DFT results

distorted rutile molybdenum dioxide (wavelength: 555, thickness: 200) was studied in PBEsol, from the optical spectrum, where its ω_p,intra equals 2.61 eV.

Experimentally, NaSbSe2 (Fm-3m) has a band gap of 1.3 eV (298 K, approximate). NaSbSe2 [No. 166] was studied in an optimally tuned hybrid with spin-orbit coupling, where its calculated band gap equals 1.14 eV.

Within r2SCAN+U, the chromium vanadium oxide CrVO3 [No. 161] (remark: the magnetic order is undecided) is found to have a magnetization M of 0.00 μB per atom.

Within an optimally tuned hybrid (PBE-based, with a spin-orbit correction), the thallium mercury sulfide Tl2HgS4 [No. 82] is found to have a calculated smallest vertical gap minus fundamental gap at the optimally tuned hybrid level of 0.00 eV.